cadmium(II) iodide, two-dimensional (2D) nanosheet / PBEsol / E_vac − E_VBM 6.3 eV
ordered Zr0.5Ti0.5Se2, two-dimensional (2D) nanosheet, +2% biaxial strain in its plane / HSEsol / E_vac − E_VBM 5.8 eV